First-principles data

Na2CdSiSe3S (Cm)
functional: GGA-PBEsol
E_mix (ref. Na2CdSiSe4 and Na2CdSiS4, both I-42m): 1.808 meV/atom
hole conductivity effective mass (directional harmonic mean): 0.774 m_e